compound & method & remark & result \\
\hline
cubic Cu$_3$TaSe$_4$ (110)/cubic La$_2$Zr$_2$O$_7$ (110) heterointerface & r2SCAN+rVV10 with HSE06 band edges & - & valence offset (film less substrate) 2.11 eV; conduction offset (film less substrate) -1.05 eV \\
interface between a-La$_{0.7}$Mg$_{0.3}$O$_{1.35}$ and GaN & r2SCAN with hybrid band edges & a learned potential made the glass; this method failed a lab check: barrier for electrons & electron barrier 1.44 eV \\